Computed values

compound, space group, case, method, wavenumber of the lowest-lying optical phonon at the Brillouin zone centre (negative if imaginary) [1/cm]
MnPd2Sb, "Fm-3m, no. 225", at the lattice parameters of MnNi2Sb, GGA-PBEsol, 174.4
ordered Rb0.5K2Li0.5As, "R-3m, no. 166", -, MACE-MPA-0 (machine-learned potential), 46.08
K6H2ClF3, Cm, -, SevenNet-0 (machine-learned potential), 48.83
Ca4Hf3TiO11, Pm, -, GGA-PBEsol, -109.4
ordered Mg0.5Hg0.5Se0.5Te0.5, "Pmm2, no. 25", at the lattice parameters of CdHgSeTe, r²SCAN, 27.18
ordered HgS0.5Se0.5, "P3m1, no. 156", -, PET-MAD-S 1.6 (machine-learned potential), 24.05
RhCoZnAl, F-43m, -, GGA-PBEsol, 209.5
Hf5Mo4, P-3m1, -, GGA-PBEsol, 70.89